Simulation summary

At the r²SCAN+rVV10 level, the (100) Ta4Cr surface in I4/m (3.6 Å film) shows a net magnetic moment of 0.7 μB/atom.
At the DFT (PBEsol) level, Fe2CoNi in R3m shows a net magnetic moment of 1.8 μB/atom.
According to r2SCAN meta-GGA, a (100) film of EuZnSbF (about 8 Å thick, with As for the outermost Sb) has a net magnetic moment of 1.8 μB/atom.
At the r2SCAN meta-GGA level, the (110) surface of Ti3Co5Al2 in P4/mmm (4.1 Å film) (remark: doubtful) shows a net magnetic moment of 0.2 μB/atom.